With r²SCAN+U+rVV10, we obtain for Tl3In3VBr8 (space group R-3m) a magnetic moment of 0.00 μB per atom.
Calculations on cubic CrCo7 (space group Fm-3m) with r²SCAN yield a magnetic moment of 1.09 μB per atom.
With r²SCAN+rVV10, we obtain for trigonal Ce3SbSe2 (space group P-3m1) a magnetic moment of 0.58 μB per atom.
With r²SCAN, we obtain for orthorhombic Sc2Ni3Rh3 (space group Pmmm) a magnetic moment of 0.31 μB per atom.